Calculations on In8As7P (F-43m) with r2SCAN+rVV10 yield a bulk modulus of 61 GPa.
With DFT-r2SCAN, we obtain for orthorhombic TiMn3Ir4 (Cmmm) a self-consistent anisotropy field in r2SCAN of 8.9 T, a self-consistent magnetic hardness κ in r2SCAN of 3.62, a self-consistent bound on the energy product in r2SCAN of 23 kJ/m³ and a magnetisation μ0M in r2SCAN of 0.34 T.
With DFT-r2SCAN, we obtain for Ca5Si2 (Pbam) a largest atomic moment of 0.06 μB, a magnetisation of 0.00 T, a size of the spin polarisation at Fermi level of 0.00 % and a lead of parallel spins over the best other order of -18.2 meV per magnetic atom.
Calculations on a (001)-oriented tetragonal AuAs3 surface (I-42d) with r2SCAN+rVV10 yield a work function of 4.89 eV.
Calculations on AcCuO3 (Pm-3m) with r2SCAN+U yield a bulk modulus of 168 GPa.
Calculations on orthorhombic Li2Nb3O3 (Pmma) with DFT-r2SCAN yield a density of 6.40 g/cm³, an energy above competing phases of 562 meV/atom, a cohesive energy of 5.30 eV/atom and a states at Fermi level of 0.36 per eV per atom.
Calculations on Ti2Mn2FeSb (P-3m1) with DFT-r2SCAN yield an energy of formation of -0.19 eV per atom.
Calculations on monoclinic BaInNb2N5 (P21) with DFT-r2SCAN yield a density of 5.32 g/cm³, an energy above competing phases of 99 meV/atom and a cohesive energy of 5.44 eV/atom.
Calculations on a (01-11)-oriented trigonal Ge5Si3O16 surface (P3121) with DFT-r2SCAN yield a surface energy of 1.19 J/m².
With DFT-r2SCAN, we obtain for orthorhombic NbMnB2 (Pnma) a volume of 9.9 Å³ per atom.
Calculations on monoclinic VTlH (P21/m) (no spin) with DFT-r2SCAN yield an energy of formation of 0.34 eV per atom.
Calculations on triclinic RbN (P-1) with DFT-r2SCAN yield a density of 2.18 g/cm³, a cohesive energy of 2.91 eV/atom and a states at Fermi level of 0.49 per eV per atom.